Simulation summary

* Ni5Cu3In4 [P3m1], at 8 GPa: r2SCAN atomic volume 13.2 A^3/atom